DFT results

crystal  case  method  remark  result
amorphous Ga-Zn-O with Ga:Zn = 1:1  O atom (bonded to 2 Ga and 2 Zn; to 2 Ga and 1 Zn without the defect; 3.12 Å from the defect) at an O vacancy (charge +2; the missing O was bonded to 1 Ga and 2 Zn; nearest metals Zn at 2.5 Å, Zn at 2.5 Å, Ga at 2.8 Å, Ga at 3.1 Å and Ga at 3.4 Å)  DFT (r2SCAN)  not checked against measurements; a learned potential made the glass; includes a lasting rearrangement of the glass; without the cell's charged background, about 0.2 eV higher per unit of positive charge; with the core hole its sign may differ  initial-state O 1s core-level binding energy shift relative to the O average in the defect-free film 0.32 eV; ΔEB(O 1s, initial state) with respect to the same site in the defect-free cell 0.33 eV
amorphous In-Ga-O with In:Ga = 1:2  O atom (bonded to 3 In and 1 Ga; 3.94 Å from the defect) at interstitial H (charge +1; as a hydroxyl; nearest metals Ga at 2.3 Å, In at 2.7 Å, Ga at 3.1 Å, In at 3.3 Å and Ga at 3.3 Å)  DFT (r2SCAN)  not checked against measurements; a learned potential made the glass; without the cell's charged background, about 0.2 eV higher per unit of positive charge; with the core hole its sign may differ  initial-state O 1s core-level binding energy shift relative to the O average in the defect-free film 0.34 eV; ΔEB(O 1s, initial state) with respect to the same site in the defect-free cell 0.34 eV
a-InGaZnO₄ at a low density of 4.75 g/cm³  O atom (bonded to 2 In and 1 Ga; 3.30 Å from the defect) (the lower in shift of 2 such) at an O vacancy (charge 0; the missing O was bonded to 2 In and 1 Ga; nearest metals In at 1.5 Å, Ga at 1.7 Å, Zn at 2.5 Å, In at 2.7 Å and Ga at 3.0 Å)  DFT (r2SCAN)  not checked against measurements; a learned potential made the glass; includes a lasting rearrangement of the glass; with the core hole its sign may differ  initial-state O 1s core-level binding energy shift relative to the O average in the defect-free film -0.20 eV; ΔEB(O 1s, initial state) with respect to the same site in the defect-free cell 0.10 eV
a-In–Ga–Zn–O with cation ratio In:Ga:Zn = 2:1:2  O atom (neighbours Zn at 1.97 Å (which has 4 O), Zn at 2.09 Å (5 O), In at 2.10 Å (5 O), In at 2.18 Å (6 O)), undefected host, quenched structure no. 7  DFT (r2SCAN)  not checked against measurements; a learned potential made the glass  initial-state O 1s core-level binding energy shift relative to the O average in the defect-free film -0.32 eV
amorphous Ga-Zn-O with Ga:Zn = 1:2  O atom (of a hydroxyl; neighbours Ga at 1.85 Å (which has 4 O), Zn at 2.00 Å (4 O), Zn at 2.32 Å (5 O); H at 1.002 Å; 1.0 Å from the defect) at interstitial H (charge +1; as a hydroxyl; nearest metals Zn at 2.2 Å, Ga at 2.5 Å, Zn at 2.5 Å, Zn at 2.9 Å and Ga at 3.0 Å)  DFT (r2SCAN)  not checked against measurements; a learned potential made the glass; without the cell's charged background, about 0.2 eV higher per unit of positive charge; with the core hole its sign may differ  initial-state O 1s core-level binding energy shift relative to the O average in the defect-free film 0.56 eV; ΔEB(O 1s, initial state) with respect to the same site in the defect-free cell 1.22 eV
amorphous In-Ga-Zn oxide (In:Ga:Zn = 10:1:1)  O atom (bonded to 2 In and 1 Ga; 2.98 Å from the defect) at an O vacancy (charge 0; the missing O was bonded to 3 In and 1 Ga; nearest metals Ga at 1.7 Å, In at 1.9 Å, In at 2.4 Å, In at 2.9 Å and In at 3.5 Å)  DFT (r2SCAN)  not checked against measurements; a learned potential made the glass; with the core hole its sign may differ  initial-state O 1s core-level binding energy shift relative to the O average in the defect-free film 0.01 eV; ΔEB(O 1s, initial state) with respect to the same site in the defect-free cell -0.02 eV
amorphous In-Ga-O with In:Ga = 2:1  O atom (bonded to 2 In and 1 Ga; 2.53 Å from the defect) at an O vacancy (charge 0; the missing O was bonded to 4 In; nearest metals In at 1.8 Å, In at 2.1 Å, In at 2.3 Å, In at 2.7 Å and Ga at 3.7 Å)  DFT (r2SCAN)  not checked against measurements; a learned potential made the glass; with the core hole its sign may differ  initial-state O 1s core-level binding energy shift relative to the O average in the defect-free film 0.35 eV; ΔEB(O 1s, initial state) with respect to the same site in the defect-free cell -0.08 eV
a-In–Ga–Zn–O with cation ratio In:Ga:Zn = 3:2:1  O atom (bonded to 2 In and 2 Zn; 2.94 Å from the defect) at interstitial H (charge -1; as H on metal; nearest metals Ga at 1.6 Å, In at 2.3 Å, Zn at 2.7 Å, In at 2.8 Å and In at 3.3 Å)  DFT (r2SCAN)  not checked against measurements; a learned potential made the glass; usually not the lowest form at this charge; without the cell's charged background, about 0.2 eV higher per unit of positive charge; with the core hole its sign may differ  initial-state O 1s core-level binding energy shift relative to the O average in the defect-free film -0.04 eV; ΔEB(O 1s, initial state) with respect to the same site in the defect-free cell 0.08 eV
amorphous In-Ga-Zn oxide (In:Ga:Zn = 2:1:3)  O atom (bonded to 1 In, 1 Ga and 1 Zn; 3.79 Å from the defect) (the higher in shift of 2 such) at interstitial H (charge +1; as a hydroxyl; nearest metals Zn at 2.5 Å, Zn at 2.5 Å, Zn at 2.6 Å, In at 2.7 Å and In at 3.2 Å)  DFT (r2SCAN)  not checked against measurements; a learned potential made the glass; includes a lasting rearrangement of the glass; without the cell's charged background, about 0.2 eV higher per unit of positive charge; with the core hole its sign may differ  initial-state O 1s core-level binding energy shift relative to the O average in the defect-free film 0.09 eV; ΔEB(O 1s, initial state) with respect to the same site in the defect-free cell 0.04 eV
a-In–Ga–Zn–O with cation ratio In:Ga:Zn = 1:3:6  O atom (bonded to 1 Ga and 3 Zn; 3.71 Å from the defect) at an O vacancy with one H 3.6 Å away (charge -1; as H on metal; the missing O was bonded to 4 Zn; the metals nearest to the vacant site are Zn at 1.6 Å, In at 1.6 Å, Zn at 1.9 Å, Zn at 3.3 Å and Zn at 3.5 Å)  DFT (r2SCAN)  not checked against measurements; a learned potential made the glass; metals trap two of the electrons, and in HSE06 such forms are almost never as stable as charge +1; without the cell's charged background, about 0.2 eV higher per unit of positive charge; with the core hole its sign may differ  initial-state O 1s core-level binding energy shift relative to the O average in the defect-free film 0.16 eV; ΔEB(O 1s, initial state) with respect to the same site in the defect-free cell 0.16 eV
amorphous Ga-Zn oxide (Ga:Zn = 2:1)  O atom (bonded to 2 Ga and 1 Zn; 3.36 Å from the defect) at an O vacancy (charge 0; the missing O was bonded to 2 Ga and 1 Zn; nearest metals Zn at 1.3 Å, Ga at 1.6 Å, Ga at 2.8 Å, Ga at 3.2 Å and Ga at 3.5 Å)  DFT (r2SCAN)  not checked against measurements; a learned potential made the glass; includes a lasting rearrangement of the glass; with the core hole its sign may differ  initial-state O 1s core-level binding energy shift relative to the O average in the defect-free film 0.36 eV; ΔEB(O 1s, initial state) with respect to the same site in the defect-free cell 0.01 eV
a-In–Ga–Zn–O with cation ratio In:Ga:Zn = 1:4:1  O atom (bonded to 1 In and 3 Ga; 2.83 Å from the defect) at interstitial H (charge -1; as H on metal; nearest metals Ga at 1.7 Å, Zn at 1.8 Å, Ga at 2.8 Å, Ga at 3.0 Å and Ga at 3.1 Å)  DFT (r2SCAN)  not checked against measurements; a learned potential made the glass; usually not the lowest form at this charge; without the cell's charged background, about 0.2 eV higher per unit of positive charge; with the core hole its sign may differ  initial-state O 1s core-level binding energy shift relative to the O average in the defect-free film -0.41 eV; ΔEB(O 1s, initial state) with respect to the same site in the defect-free cell -0.18 eV
a-In–Ga–Zn–O with cation ratio In:Ga:Zn = 5:1:6  O atom (bonded to 2 In and 1 Zn; to 2 In and 2 Zn without the defect; 2.78 Å from the defect) at interstitial H (charge -1; as a hydroxyl; nearest metals Ga at 2.4 Å, In at 2.5 Å, Ga at 2.5 Å, Zn at 2.6 Å and Zn at 2.6 Å)  DFT (r2SCAN)  not checked against measurements; a learned potential made the glass; it may ionize in a larger cell; metals trap two of the electrons, and in HSE06 such forms are almost never as stable as charge +1; includes a lasting rearrangement of the glass; without the cell's charged background, about 0.2 eV higher per unit of positive charge; with the core hole its sign may differ  initial-state O 1s core-level binding energy shift relative to the O average in the defect-free film -0.07 eV; ΔEB(O 1s, initial state) with respect to the same site in the defect-free cell 0.28 eV
amorphous In-Ga-O with In:Ga = 1:5  O atom (bonded to 1 In and 2 Ga; 3.14 Å from the defect) at an O vacancy (charge 0; the missing O was bonded to 1 In and 2 Ga; nearest metals Ga at 1.3 Å, Ga at 1.4 Å, In at 2.6 Å, Ga at 3.3 Å and In at 3.7 Å)  DFT (r2SCAN)  not checked against measurements; a learned potential made the glass; with the core hole its sign may differ  initial-state O 1s core-level binding energy shift relative to the O average in the defect-free film -0.48 eV; ΔEB(O 1s, initial state) with respect to the same site in the defect-free cell -0.05 eV
amorphous Ga-Zn-O with Ga:Zn = 1:5  O atom (bonded to 1 Ga and 3 Zn; 3.59 Å from the defect) at an O vacancy (charge +2; the missing O was bonded to 4 Zn; nearest metals Zn at 2.0 Å, Zn at 2.2 Å, Zn at 2.6 Å, Zn at 2.9 Å and Zn at 3.3 Å)  DFT (r2SCAN)  not checked against measurements; a learned potential made the glass; without the cell's charged background, about 0.2 eV higher per unit of positive charge; with the core hole its sign may differ  initial-state O 1s core-level binding energy shift relative to the O average in the defect-free film -0.02 eV; ΔEB(O 1s, initial state) with respect to the same site in the defect-free cell -0.53 eV
amorphous Ga-Zn-O with Ga:Zn = 5:1  O atom (bonded to 3 Ga; 2.79 Å from the defect) at an O vacancy holding one H (charge +1; as H on metal; the missing O was bonded to 3 Ga; nearest metals Ga at 1.6 Å, Ga at 1.9 Å, Ga at 2.3 Å, Ga at 3.2 Å and Ga at 3.6 Å)  DFT (r2SCAN)  not checked against measurements; a learned potential made the glass; includes a lasting rearrangement of the glass; without the cell's charged background, about 0.2 eV higher per unit of positive charge; with the core hole its sign may differ  initial-state O 1s core-level binding energy shift relative to the O average in the defect-free film 0.29 eV; ΔEB(O 1s, initial state) with respect to the same site in the defect-free cell 0.31 eV
amorphous form of Ga₂O₃  O atom (bonded to 3 Ga; 2.99 Å from the defect) at an O vacancy (charge +2; the missing O was bonded to 4 Ga; nearest metals Ga at 2.0 Å, Ga at 2.1 Å, Ga at 2.5 Å, Ga at 2.7 Å and Ga at 3.1 Å)  DFT (r2SCAN)  not checked against measurements; a learned potential made the glass; without the cell's charged background, about 0.2 eV higher per unit of positive charge; with the core hole its sign may differ  initial-state O 1s core-level binding energy shift relative to the O average in the defect-free film 0.04 eV; ΔEB(O 1s, initial state) with respect to the same site in the defect-free cell 0.06 eV
amorphous In-Ga-O with In:Ga = 3:1  O atom (bonded to 1 In and 2 Ga; 3.34 Å from the defect) at an O vacancy (charge 0; the missing O was bonded to 3 In and 1 Ga; nearest metals In at 1.5 Å, In at 2.4 Å, Ga at 2.5 Å, In at 2.6 Å and In at 2.8 Å)  DFT (r2SCAN)  not checked against measurements; a learned potential made the glass; it may ionize in a larger cell; includes a lasting rearrangement of the glass; with the core hole its sign may differ  initial-state O 1s core-level binding energy shift relative to the O average in the defect-free film -0.07 eV; ΔEB(O 1s, initial state) with respect to the same site in the defect-free cell 0.08 eV
amorphous In-Ga-Zn oxide (In:Ga:Zn = 1:1:4)  O atom (bonded to 2 In and 2 Zn; 3.29 Å from the defect) at an O vacancy with one H 4.2 Å away (charge -1; as H on metal; the missing O was bonded to 1 In and 3 Zn; the metals nearest to the vacant site are Ga at 1.5 Å, In at 1.8 Å, Zn at 2.5 Å, Zn at 2.6 Å and Zn at 3.3 Å)  DFT (r2SCAN)  not checked against measurements; a learned potential made the glass; metals trap two of the electrons, and in HSE06 such forms are almost never as stable as charge +1; without the cell's charged background, about 0.2 eV higher per unit of positive charge; with the core hole its sign may differ  initial-state O 1s core-level binding energy shift relative to the O average in the defect-free film -0.12 eV; ΔEB(O 1s, initial state) with respect to the same site in the defect-free cell -0.15 eV
a-In–Ga–Zn–O with cation ratio In:Ga:Zn = 2:3:1  O atom (bonded to 2 In and 1 Ga; to 1 In, 1 Ga and 1 Zn without the defect; 3.46 Å from the defect) at interstitial H (charge +1; as a hydroxyl; nearest metals Zn at 2.5 Å, Ga at 2.6 Å, In at 2.6 Å, In at 2.7 Å and In at 2.7 Å)  DFT (r2SCAN)  not checked against measurements; a learned potential made the glass; without the cell's charged background, about 0.2 eV higher per unit of positive charge; with the core hole its sign may differ  initial-state O 1s core-level binding energy shift relative to the O average in the defect-free film -0.04 eV; ΔEB(O 1s, initial state) with respect to the same site in the defect-free cell 0.09 eV
a-In–Ga–Zn–O with cation ratio In:Ga:Zn = 3:1:1  O atom (bonded to 3 In and 1 Ga; 3.24 Å from the defect) at an O vacancy holding one H (charge +1; as H on metal; the missing O was bonded to 4 In; nearest metals In at 2.1 Å, In at 2.2 Å, In at 2.6 Å, In at 2.6 Å and In at 3.7 Å)  DFT (r2SCAN)  not checked against measurements; a learned potential made the glass; without the cell's charged background, about 0.2 eV higher per unit of positive charge; with the core hole its sign may differ  initial-state O 1s core-level binding energy shift relative to the O average in the defect-free film 0.73 eV; ΔEB(O 1s, initial state) with respect to the same site in the defect-free cell 0.18 eV
a-In–Ga–Zn–O with cation ratio In:Ga:Zn = 3:1:2  O atom (bonded to 2 In, 1 Ga and 1 Zn; 3.30 Å from the defect) at an O vacancy with one H 3.3 Å away (charge -1; as H on metal; the missing O was bonded to 3 In and 1 Zn; the metals nearest to the vacant site are In at 1.7 Å, In at 2.1 Å, In at 2.5 Å, In at 2.7 Å and Zn at 3.7 Å)  DFT (r2SCAN)  not checked against measurements; a learned potential made the glass; it may ionize in a larger cell; metals trap two of the electrons, and in HSE06 such forms are almost never as stable as charge +1; without the cell's charged background, about 0.2 eV higher per unit of positive charge; with the core hole its sign may differ  initial-state O 1s core-level binding energy shift relative to the O average in the defect-free film -0.22 eV; ΔEB(O 1s, initial state) with respect to the same site in the defect-free cell 0.01 eV
amorphous In-Zn-O with In:Zn = 1:3  O atom (bonded to 1 In and 3 Zn; 3.31 Å from the defect) at an O vacancy (charge +2; the missing O was bonded to 4 Zn; nearest metals Zn at 2.2 Å, Zn at 2.4 Å, Zn at 2.5 Å, Zn at 2.8 Å and Zn at 3.5 Å)  DFT (r2SCAN)  not checked against measurements; a learned potential made the glass; without the cell's charged background, about 0.2 eV higher per unit of positive charge; with the core hole its sign may differ  initial-state O 1s core-level binding energy shift relative to the O average in the defect-free film 0.23 eV; ΔEB(O 1s, initial state) with respect to the same site in the defect-free cell 0.25 eV
amorphous In-Zn oxide (In:Zn = 1:2)  O atom (bonded to 5 Zn; 2.78 Å from the defect) at an O vacancy (charge 0; the missing O was bonded to 4 Zn; nearest metals Zn at 1.4 Å, Zn at 1.6 Å, Zn at 1.7 Å, Zn at 2.3 Å and Zn at 3.1 Å)  DFT (r2SCAN)  not checked against measurements; a learned potential made the glass; with the core hole its sign may differ  initial-state O 1s core-level binding energy shift relative to the O average in the defect-free film 0.08 eV; ΔEB(O 1s, initial state) with respect to the same site in the defect-free cell 0.15 eV